Simulation summary

r2SCAN run on Nb12TlInSi4C6 [P-6] finished: crystal density = 7.65 g/cm3, energy above the convex hull of competing phases = 123 meV/atom, E_coh = 6.61 eV/atom, DOS at the Fermi level = 0.40 per eV per atom
r2SCAN run on beta-VO(PO4) finished: crystal density = 3.23 g/cm3, energy above the convex hull of competing phases = -72 meV/atom, E_coh = 5.61 eV/atom